PET-OMat-S (machine-learned potential) gives TaVO5 (Pmn21) (-3% biaxial strain in the (100) plane) a strain energy per atom of 21.02 meV/atom and an average in-plane stress (tensile positive) of -9.094 GPa. PET-OMAD-S+D3(BJ) (machine-learned potential) gives HgZnS$_{2}$ (P3m1) (+1% equibiaxial strain in (10$\bar{1}$0)) a strain energy per atom of 1.333 meV/atom and an average in-plane stress (tensile positive) of 1.009 GPa. SevenNet-0 (machine-learned potential) gives Sc$_{3}$InN$_{4}$ (C2/m) (-1.5% equibiaxial strain in (001)) a strain energy per atom of 6.048 meV/atom and an average in-plane stress (tensile positive) of -5.574 GPa. Vashishta (force field) gives orthorhombic tridymite (SiO$_{2}$) (C222$_{1}$) (+2.25% shear, axes [001] and [010]) a strain energy per atom of -2.969 meV/atom and a τ of 1.162 GPa.